Computed values

r²SCAN+rVV10 predicts that a (0 0 1) slab of GeBr2F10 (space group No. 14) (top layer half a layer of F, then half a layer of F, Br, F, F, half a layer of F, F, Ge, F, half a layer of F and F) has a surface relaxation Δz of the outer F atoms (relative to the slab center, outward positive) of 0.05 angstrom. DFT (r2SCAN) gives a (0 0 1) slab of Ba3Sr4O7 (space group No. 71) (top layer half a layer of BaO, then SrO) a mean in-plane tensile surface stress of 0.7 N/m. hybrid DFT (HSE06) predicts that a (1 1 0) slab of ZnSiAsP (space group No. 24) (top layer ZnSiAs2, then ZnSiP2, from the bulk band edges) has an ionization potential of 5.63 eV. r²SCAN+rVV10 gives a self-trapped hole in Si2Se3S (space group Cm) (remark: no self-trapped carrier was found) a self-trapping energy of 0.00 eV. DFT (r2SCAN) gives the (110) surface of CsCl-type SmCd (space group Pm-3m) (ending in SmCd over SmCd) a surface energy of 0.94 J/m². DFT (r2SCAN) predicts that the (010) surface of monoclinic Cu2GeS3 (space group Cc) (ending in half a plane of Cu2S2 over CuGeS2) has a mean in-plane tensile surface stress of -0.3 N/m. r²SCAN with HSE06 band edges predicts that a Zn-on-S antisite (Zn_S) in 15R-ZnS (3a site at (0, 0, 0.32)) (remark: further charges may be stable) has an E_ZPL (electron capture, initial charge +2) of 1.74 eV, a reorganization energy for electron capture by the q = +2 defect of 0.67 eV, a mean energy of the phonons coupled to electron capture by a center of charge +2 of 19 meV, a S (Huang–Rhys, lower bound) for e⁻ capture at q = +2 of 35.6, a classical CC-diagram barrier to nonradiative electron trapping by a defect of charge +2 of 0.43 eV and a luminescence band maximum for radiative capture of an electron by the defect with charge +2 of 1.07 eV. hybrid DFT (HSE06) predicts that the Al vacancy paired with a Ca-for-Al substitution (V_Al–Ca_Al) in α-Al2O3 (space group No. 167) (remark: Ca_Al–v_Al(+2) can rearrange into a lower defect; the host may rearrange around Ca_Al–v_Al(+2); Ca_Al–v_Al can rearrange into a lower defect; another spin is within 0.1 eV) has a net spin magnetic moment m_s at defect charge +2 of 2 μ_B.